| crystal | space group | system | functional | remark | result |
|---|---|---|---|---|---|
| Al2 Ga1 N3 | P4/nmm, No. 129 | ε_biax = -1.2% in the (110) plane | PBEsol | - | energy difference ΔE with respect to the unstrained lattice 3.660 meV atom⁻¹; average in-plane stress (σ_xx + σ_yy)/2 (tensile > 0) -5.661 GPa |
| Ca1 Ga1 H5 | P2₁, No. 4 | under biaxial strain of +3% in the (001) plane, other dimensions fixed | PBEsol | - | energy difference ΔE with respect to the unstrained lattice 5.316 meV atom⁻¹; average in-plane stress (σ_xx + σ_yy)/2 (tensile > 0) 2.634 GPa |
| Be1 S2 Zn1 | R3m, No. 160 | ε_biax = +1.6% in the (0001) plane | MACE-MPA-0 (machine-learned potential) | - | energy difference ΔE with respect to the unstrained lattice 4.447 meV atom⁻¹; average in-plane stress (σ_xx + σ_yy)/2 (tensile > 0) 2.526 GPa |
| tetragonal PbTiO₃ | P4mm, No. 99 | ε_biax = +2% in the (110) plane | PBEsol | - | energy difference ΔE with respect to the unstrained lattice 5.755 meV atom⁻¹; average in-plane stress (σ_xx + σ_yy)/2 (tensile > 0) 3.513 GPa |
| Bi2 O1 S2 | P4/nmm, No. 129 | ε_biax = +3% in the (001) plane | PET-MAD-S 1.6+D3(BJ) (machine-learned potential) | - | energy difference ΔE with respect to the unstrained lattice 20.94 meV atom⁻¹; average in-plane stress (σ_xx + σ_yy)/2 (tensile > 0) 4.973 GPa |
| ZrO2 | Pca21 | +3.6% shear strain between [001] and [010] | PET-OMAD-S (machine-learned potential) | - | energy difference ΔE with respect to the unstrained lattice 3.621 meV atom⁻¹; shearing stress (τ) 2.828 GPa |
| Mg1 O3 Si1 | C2/m, No. 12 | ε_biax = +2.4% in the (001) plane | rigid-ion Morse (force field) | - | energy difference ΔE with respect to the unstrained lattice 10.42 meV atom⁻¹; average in-plane stress (σ_xx + σ_yy)/2 (tensile > 0) 6.502 GPa |
| Al6PAs5 | C222 | +1.5% biaxial strain in the (001) plane | OFR2 | - | energy difference ΔE with respect to the unstrained lattice 3.387 meV atom⁻¹; average in-plane stress (σ_xx + σ_yy)/2 (tensile > 0) 1.668 GPa |
| Ge1 Si1 | Imm2, No. 44 | ε_biax = -1.6% in the (001) plane | LDA | - | energy difference ΔE with respect to the unstrained lattice 5.602 meV atom⁻¹; average in-plane stress (σ_xx + σ_yy)/2 (tensile > 0) -2.533 GPa |
| H1 Rb1 S1 | Cmcm, No. 63 | under biaxial strain of +2% in the (001) plane, other dimensions fixed | BEEF-vdW | - | energy difference ΔE with respect to the unstrained lattice 1.417 meV atom⁻¹; average in-plane stress (σ_xx + σ_yy)/2 (tensile > 0) 0.489 GPa |
| Cd1 Hg2 Te4 Zn1 | P4̄m2, No. 115 | ε_biax = +2% in the (110) plane | LDA | - | energy difference ΔE with respect to the unstrained lattice 3.419 meV atom⁻¹; average in-plane stress (σ_xx + σ_yy)/2 (tensile > 0) 0.850 GPa |
| GaAlN2 | P3m1 | -1.2% biaxial strain in the (10-10) plane | r²SCAN | - | energy difference ΔE with respect to the unstrained lattice 4.396 meV atom⁻¹; average in-plane stress (σ_xx + σ_yy)/2 (tensile > 0) -5.218 GPa |
| Ca1 Mg2 N2 | P3̄m1, No. 164 | -2.25% [0001] uniaxial strain | PBEsol | - | energy difference ΔE with respect to the unstrained lattice 3.254 meV atom⁻¹; σ (uniaxial, tension positive) -3.515 GPa |
| Al3 C2 N1 Ti6 | Cm, No. 8 | ε_biax = -2.4% in the (010) plane | MACE-MPA-0 (machine-learned potential) | - | energy difference ΔE with respect to the unstrained lattice 15.13 meV atom⁻¹; average in-plane stress (σ_xx + σ_yy)/2 (tensile > 0) -7.638 GPa |
| As1 Ga1 In1 Sb1 | P3m1, No. 156 | under biaxial strain of +1.5% in the (112̄0) plane, other dimensions fixed | PBEsol | - | energy difference ΔE with respect to the unstrained lattice 4.931 meV atom⁻¹; average in-plane stress (σ_xx + σ_yy)/2 (tensile > 0) 1.792 GPa |
| 8H-ZnS | P63mc | -3.6% biaxial strain in the (10-10) plane | MACE-MPA-0 (machine-learned potential) | - | energy difference ΔE with respect to the unstrained lattice 20.76 meV atom⁻¹; average in-plane stress (σ_xx + σ_yy)/2 (tensile > 0) -4.668 GPa |
| Cd2 Hg2 Mg1 S6 Zn1 | Cm, No. 8 | ε_biax = -2% in the (001) plane | r²SCAN | - | energy difference ΔE with respect to the unstrained lattice 4.675 meV atom⁻¹; average in-plane stress (σ_xx + σ_yy)/2 (tensile > 0) -1.574 GPa |
| Ba10 Ca1 La1 | I4/mmm, No. 139 | ε_biax = -1% in the (100) plane | MACE-MPA-0 (machine-learned potential) | - | energy difference ΔE with respect to the unstrained lattice 0.919 meV atom⁻¹; average in-plane stress (σ_xx + σ_yy)/2 (tensile > 0) -0.260 GPa |
| A15 Ta₃Sn | - | -1.5% [111] uniaxial strain | LDA | doubtful: the k-mesh, or the interpolation on it, may be too coarse | energy difference ΔE with respect to the unstrained lattice -2.518 meV atom⁻¹; σ (uniaxial, tension positive) 0.772 GPa |
| MgCu2GeSe4 | I-42m | -3% uniaxial strain along [001] | r²SCAN | - | energy difference ΔE with respect to the unstrained lattice 2.602 meV atom⁻¹; σ (uniaxial, tension positive) -1.194 GPa |
| Br1 F2 Rb1 | P6₃/mmc, No. 194 | ε_biax = -2% in the (0001) plane | revTPSS | - | energy difference ΔE with respect to the unstrained lattice 2.782 meV atom⁻¹; average in-plane stress (σ_xx + σ_yy)/2 (tensile > 0) -0.357 GPa |
| Bi1 Ge1 Te3 | R3̄, No. 148 | +4.5% [11̄00] uniaxial strain | rVV10 | - | energy difference ΔE with respect to the unstrained lattice 7.485 meV atom⁻¹; σ (uniaxial, tension positive) 1.526 GPa |
| In1 Ir1 Mg1 Zr1 | F4̄3m, No. 216 | -3% [110] uniaxial strain | TM | - | energy difference ΔE with respect to the unstrained lattice 7.324 meV atom⁻¹; σ (uniaxial, tension positive) -4.238 GPa |
| O2 Si1 | P6₃22, No. 182 | sheared by +1.12% between the [112̄0] and [11̄00] axes | r²SCAN | - | energy difference ΔE with respect to the unstrained lattice 0.240 meV atom⁻¹; shearing stress (τ) 0.510 GPa |